Simulation summary

Si-I, pair made of substitutional Sb and substitutional C (Sb_Si–C_Si), charge 0, spin 1/2, about C3v symmetry, nucleus: Si with 4 Si at 2.35 to 2.37 Å, 3.49 Å from the atom with the most spin, mean of 3 alike by HSE (remark: the isotropic part lacks core polarization) → isotropic ²⁹Si hyperfine coupling a -12.4 MHz, axial ²⁹Si hyperfine coupling b (A∥ = a + 2b) -0.85 MHz
4H-SiC (P63mc), interstitial Fe, 4H polytype, charge -1, spin 1/2, about C1 symmetry, nucleus: Si with 4 C at 1.78 to 1.90 Å, 3.8 Å from the atom with the most spin by PBEsol on HSE06 geometries (remark: the isotropic part lacks core polarization) → isotropic ²⁹Si hyperfine coupling a -23.2 MHz, axial ²⁹Si hyperfine coupling b (A∥ = a + 2b) -2.30 MHz